Computed values

With r²SCAN, we obtain for the (11-1) surface of Sc6O5N (space group #12) an electron work function of 3.17 eV.
With r²SCAN, we obtain for the (213) surface of Ta-Ni-Pt compound TaNiPt2 (space group #139) (spin-restricted) an electron work function of 4.88 eV.
With r²SCAN, we obtain for the (103) surface of Mn-Ag compound MnAg3 (space group #123) an electron work function of 4.28 eV.
With r²SCAN, we obtain for the (310) surface of Li-Mg-Ag compound LiMg2Ag (space group #225) an electron work function of 3.40 eV.
Calculations on the (10-1) surface of SrSc3Te6 (space group C2/m) with GGA-PBEsol yield an electron work function of 5.26 eV.
With r2SCAN+rVV10, we obtain for the (001) surface of ScTa2S6 (scandium tantalum sulfide) (space group #12) an electron work function of 5.41 eV.
Calculations on the (111) surface of Co3TiO8 (cobalt titanium oxide) (space group #14) with r²SCAN yield an electron work function of 7.20 eV.
Calculations on the (0001) surface of Na3In2Hf4N8F (space group #166) with r²SCAN yield an electron work function of 1.94 eV.
With r²SCAN, we obtain for the (112) surface of Ni3CuGe6 (nickel copper germanide) (space group #139) (spin-restricted) an electron work function of 4.51 eV.
With r²SCAN, we obtain for the (110) surface of CsCl-type RuAl an electron work function of 4.77 eV.
With r²SCAN, we obtain for the (211) surface of Li-Mg-Cd-Ga compound LiMg4Cd2Ga (space group #140) an electron work function of 3.57 eV.
Calculations on the (210) surface of Heusler Co2FeSi with r²SCAN yield an electron work function of 4.45 eV.
Calculations on the (111) surface of BaRu2Si2 (space group Fddd) with r²SCAN yield an electron work function of 2.82 eV.
With r²SCAN, we obtain for the (11-23) surface of Ti3O (titanium oxide) (space group #167) an electron work function of 3.93 eV.
Calculations on the (114) surface of ErNi2P2 (erbium nickel phosphide) (space group #139) (spin-restricted) with r²SCAN yield an electron work function of 3.80 eV.
Calculations on the (110) surface of Mg-Au-Ga compound MgAuGa (space group #62) with r²SCAN yield an electron work function of 4.09 eV.
With r²SCAN, we obtain for the (001) surface of HfGeTe (space group #129) an electron work function of 4.67 eV.
Calculations on the (10-10) surface of TiNiSb2 (titanium nickel antimonide) (space group #164) (spin-restricted) with GGA-PBEsol yield an electron work function of 4.74 eV.
Calculations on the (013) surface of Ba3Pt4As4 (barium platinum arsenide) (space group #71) with r²SCAN yield an electron work function of 2.65 eV.
Calculations on the (110) surface of LiRu2Si (lithium ruthenium silicide) (space group #225) with r²SCAN yield an electron work function of 3.60 eV.
With r²SCAN, we obtain for the (10-1) surface of Hf6CN5 (space group #12) an electron work function of 2.23 eV.
Calculations on the (211) surface of cubic Laves phase LaMg2 with r²SCAN yield an electron work function of 3.30 eV.
Calculations on the (111) surface of SmNiB4 (samarium nickel boride) (space group #139) (spin-restricted) with r²SCAN yield an electron work function of 4.05 eV.
With r²SCAN, we obtain for the (130) surface of CuNi6O12 (copper nickel oxide) (space group #44) an electron work function of 6.04 eV.
Calculations on the (112) surface of Pd7Au2O10 (palladium gold oxide) (space group #2) with r²SCAN yield an electron work function of 5.40 eV.
With r²SCAN, we obtain for the (10-3) surface of Sc5Si2S3 (space group C2/m) an electron work function of 3.79 eV.
Calculations on the (107) surface of Ba-Au-Ga compound Ba3Au4Ga4 (space group #71) with r²SCAN yield an electron work function of 3.14 eV.
With r²SCAN, we obtain for the (01-15) surface of Sc2HfB4N (space group #166) an electron work function of 3.46 eV.
With r²SCAN, we obtain for the (112) surface of CoNiGa8 (space group P4/mmm) (no spin) an electron work function of 4.14 eV.
With r²SCAN, we obtain for the (001) surface of Cu-Al compound Cu3Al (space group #12) an electron work function of 4.63 eV.
With r²SCAN, we obtain for the (110) surface of KBi2 (space group Fd-3m) an electron work function of 3.36 eV.
With r²SCAN, we obtain for the (0001) surface of ordered TiSe0.5S1.5 (space group #164) an electron work function of 5.83 eV.